Calculations on tetragonal ordered Mg₀.₂Hg₀.₈Se₀.₄Te₀.₆ [I4̄m2] with HISS yield a computed smallest direct gap of 0.721 eV and a hole mass (harmonic mean over directions) of 0.155 m_e. Calculations on monoclinic LaBrClI [Pm] (applied [100]–[010] shear of +1.12%) with hybrid DFT (HSE06) yield a computed smallest direct gap of 3.918 eV, an energy relative to the unstrained cell of 0.253 meV/atom and a shear stress of 0.223 GPa. With hybrid DFT (HSE06), we obtain for Au3NbSe3Te [R3m] a computed smallest direct gap of 2.074 eV. Calculations on monoclinic Sr₂SiF₈ [C2/m] with hybrid DFT (HSE06) yield a computed smallest direct gap of 8.901 eV.